[DFT (PBEsol)] Ba3RaN in Cmcm: ρ_calc = 4.41 g/cm3, N(EF) = 1.36 per eV per atom
[DFT (r2SCAN)] TaInS2 in P-6m2: ρ_calc = 7.30 g/cm3, energy relative to the most stable decomposition products = 41 meV per atom, cohesive energy = 5.03 eV atom⁻¹, N(EF) = 0.36 per eV per atom
[DFT (r2SCAN)] LiRaH3 in Pm-3m: ρ_calc = 5.63 g/cm3, energy relative to the most stable decomposition products = -52 meV per atom, cohesive energy = 2.57 eV atom⁻¹
[DFT (r2SCAN)] lithium aluminium hydride in Cmmm: ρ_calc = 1.22 g/cm3, energy relative to the most stable decomposition products = 9 meV per atom, cohesive energy = 2.64 eV atom⁻¹ [measured: LiAlH4 (P21/c): density = 917 kg/m³, or 0.917 g/cm³ (298 K), cohesive energy = 1472.7 kJ/mol, or 2.5439 eV per atom (298.15 K, atomisation enthalpy at 298 K)]
[r2SCAN+rVV10] Ga2Te5 in I4/m: ρ_calc = 5.86 g/cm3, cohesive energy = 2.94 eV atom⁻¹ [measured: density = 5.85 g/cm³ (tetragonal)]
[r2SCAN+rVV10] ZrIBr in Pnma: ρ_calc = 5.71 g/cm3, energy relative to the most stable decomposition products = -3 meV per atom, cohesive energy = 4.25 eV atom⁻¹
[vdW-DF-cx] CdBaS2 in Cmc21: ρ_calc = 4.93 g/cm3
[r2SCAN+rVV10] BaSb8 in P4/mmm: ρ_calc = 6.47 g/cm3, energy relative to the most stable decomposition products = 143 meV per atom, cohesive energy = 2.90 eV atom⁻¹, N(EF) = 0.48 per eV per atom
[r2SCAN+rVV10] HfOS in P4/nmm: ρ_calc = 9.37 g/cm3, energy relative to the most stable decomposition products = 33 meV per atom, cohesive energy = 7.03 eV atom⁻¹
[r2SCAN+rVV10] Bi6NdSr in Fm-3m: ρ_calc = 9.97 g/cm3, energy relative to the most stable decomposition products = 60 meV per atom, N(EF) = 0.49 per eV per atom
[DFT (PBEsol)] tricalcium tungstate in R3: ρ_calc = 5.05 g/cm3
[DFT (r2SCAN)] BePd in P213: ρ_calc = 8.33 g/cm3, energy relative to the most stable decomposition products = 121 meV per atom, cohesive energy = 4.40 eV atom⁻¹, N(EF) = 0.31 per eV per atom [measured: BePd (Pm-3m): density = 8.54 g/cm³ (X-ray density)]
[DFT (r2SCAN)] KZnSO4Cl in P-1: ρ_calc = 2.44 g/cm3, energy relative to the most stable decomposition products = 19 meV per atom, cohesive energy = 3.99 eV atom⁻¹
[DFT (r2SCAN)] KGe2H in P3m1: ρ_calc = 3.55 g/cm3, energy relative to the most stable decomposition products = 5 meV per atom, cohesive energy = 2.91 eV atom⁻¹
[optB86b-vdW] Ba4Sb4I3 in I4/mmm: ρ_calc = 5.68 g/cm3, energy relative to the most stable decomposition products = 57 meV per atom, N(EF) = 0.33 per eV per atom
[DFT (r2SCAN)] lead orthosilicate in Imm2: ρ_calc = 5.97 g/cm3 [measured: Pb2SiO4 (P2/m): density = 7600 kg/m³, or 7.6 g/cm³]
[DFT (r2SCAN)] ordered Cs0.5Rb0.5Br3 in P21/m: ρ_calc = 3.79 g/cm3, energy relative to the most stable decomposition products = 0 meV per atom, cohesive energy = 2.26 eV atom⁻¹
[DFT (PBEsol)] LiRuGa2 in Fm-3m: ρ_calc = 7.69 g/cm3, N(EF) = 0.40 per eV per atom
[DFT (r2SCAN)] Bi2Ag2Sr in P4/nmm: ρ_calc = 8.43 g/cm3, energy relative to the most stable decomposition products = 55 meV per atom, cohesive energy = 2.80 eV atom⁻¹, N(EF) = 0.27 per eV per atom
[DFT (r2SCAN)] lithium scandate in I41/amd: ρ_calc = 3.42 g/cm3
[vdW-DF3-opt2] LiNaO in P213: ρ_calc = 2.22 g/cm3, energy relative to the most stable decomposition products = 35 meV per atom
[DFT (r2SCAN)] Zr3C2 in R-3c: ρ_calc = 6.38 g/cm3, energy relative to the most stable decomposition products = 166 meV per atom, cohesive energy = 7.18 eV atom⁻¹, N(EF) = 0.50 per eV per atom
[DFT (r2SCAN)] Cd2Rb2TeO6 in C2/m: ρ_calc = 5.59 g/cm3, energy relative to the most stable decomposition products = -28 meV per atom, cohesive energy = 3.54 eV atom⁻¹
[DFT (r2SCAN)] CaLu2Pd3 in P4/mmm: ρ_calc = 9.51 g/cm3, energy relative to the most stable decomposition products = -3 meV per atom, cohesive energy = 4.72 eV atom⁻¹, N(EF) = 0.53 per eV per atom
[DFT (r2SCAN)] AuCu3-type ThSn3 in Pm-3m: ρ_calc = 9.13 g/cm3, energy relative to the most stable decomposition products = 18 meV per atom, cohesive energy = 4.31 eV atom⁻¹, N(EF) = 0.67 per eV per atom [measured: density = 9.3 g/cm³ (L12, 298 K, X-ray powder diffraction)]
[r2SCAN+rVV10] B2 Mg0.5Hg0.5: ρ_calc = 9.25 g/cm3, energy relative to the most stable decomposition products = -33 meV per atom, cohesive energy = 1.52 eV atom⁻¹, N(EF) = 0.31 per eV per atom
[rev-vdW-DF2] TaI2ClF6 in P21212: ρ_calc = 3.88 g/cm3, energy relative to the most stable decomposition products = 70 meV per atom
[DFT (r2SCAN)] Ni2Po2F in R-3m: ρ_calc = 9.91 g/cm3, energy relative to the most stable decomposition products = 208 meV per atom, cohesive energy = 3.42 eV atom⁻¹, N(EF) = 0.43 per eV per atom
[DFT (r2SCAN)] PbHgO3 in R3c: ρ_calc = 10.75 g/cm3, energy relative to the most stable decomposition products = 33 meV per atom, cohesive energy = 3.07 eV atom⁻¹, N(EF) = 0.05 per eV per atom
[DFT (r2SCAN)] Al7Hf6 in R-3m: ρ_calc = 8.86 g/cm3, energy relative to the most stable decomposition products = -12 meV per atom, cohesive energy = 5.36 eV atom⁻¹, N(EF) = 0.39 per eV per atom
[DFT (r2SCAN)] Zr2CaN3 in Immm: ρ_calc = 5.78 g/cm3, cohesive energy = 6.44 eV atom⁻¹, N(EF) = 0.21 per eV per atom
[DFT (r2SCAN)] GaNaS in C2/m: ρ_calc = 3.17 g/cm3, cohesive energy = 3.19 eV atom⁻¹